Computed values

γ-P3N5; r2SCAN; electronic contribution to the dielectric constant from r2SCAN 4.88
Ca6Ga2As2Se5 [R3m]; r2SCAN; electronic contribution to the dielectric constant from r2SCAN 7.42